First-principles data

trigonal Zr2S3Se (P3m1) / DFT-HSE06 / calculated band gap: 1.2 eV
TiWSi4 (Amm2), -1% uniaxial strain along [100] / DFT-PBEsol / density of states within about 0.2 eV of the Fermi level: 0.567 states/eV per atom / energy relative to the unstrained cell: 0.721 meV/atom / uniaxial stress, positive in tension: -1.352 GPa